Simulation summary

At the detailed balance with unit sticking on r2SCAN+rVV10//rev-vdW-DF2 level, AlCpCl2 adsorbed on Al-terminated D023-ZrAl3(110) (remark: the same calculation in rev-vdW-DF2 missed its lab check on binding energies) shows a log10 of the thermal desorption rate constant k_des in s⁻¹ at 200 °C of -6.5, a log10 of the thermal desorption rate constant k_des in s⁻¹ at 300 °C of -2.3 and a log10 of the thermal desorption rate constant k_des in s⁻¹ at 400 °C of 0.6.
At the detailed balance with unit sticking on r2SCAN+rVV10//rev-vdW-DF2 level, Al(C2H5)2(EtCp) adsorbed on Al-terminated Ni2Al3(10-11) (remark: the same calculation in rev-vdW-DF2 missed its lab check on binding energies; an adsorbate's ring lies on the surface, and has nearly left its metal) shows a log10 of the thermal desorption rate constant k_des in s⁻¹ at 200 °C of -4.6, a log10 of the thermal desorption rate constant k_des in s⁻¹ at 300 °C of -0.5 and a log10 of the thermal desorption rate constant k_des in s⁻¹ at 400 °C of 2.3.
According to detailed balance with unit sticking on rev-vdW-DF2, adsorbed CH3C(CH3)C(CH3)CH3 on Al/Ru-terminated RuAl(110) (remark: this method missed its lab check on binding energies) has a log10 of the thermal desorption rate constant k_des in s⁻¹ at 200 °C of 6.5, a log10 of the thermal desorption rate constant k_des in s⁻¹ at 300 °C of 8.7 and a log10 of the thermal desorption rate constant k_des in s⁻¹ at 400 °C of 10.2.
At the detailed balance with unit sticking on r2SCAN+rVV10//rev-vdW-DF2 level, CH3CH2CH2CH3 on θ-CuAl2(101), Al/Cu termination (remark: the same calculation in rev-vdW-DF2 missed its lab check on binding energies) shows a log10 of the thermal desorption rate constant k_des in s⁻¹ at 200 °C of 12.1, a log10 of the thermal desorption rate constant k_des in s⁻¹ at 300 °C of 12.6 and a log10 of the thermal desorption rate constant k_des in s⁻¹ at 400 °C of 12.9.
According to detailed balance with unit sticking on optB88-vdW//rev-vdW-DF2, Al(C2H5)2I on η2-CuAl(001), Al/Cu termination, axes chosen so that b < c < a (remark: the same calculation in rev-vdW-DF2 missed its lab check on binding energies) has a log10 of the thermal desorption rate constant k_des in s⁻¹ at 200 °C of -2.4, a log10 of the thermal desorption rate constant k_des in s⁻¹ at 300 °C of 1.1 and a log10 of the thermal desorption rate constant k_des in s⁻¹ at 400 °C of 3.6.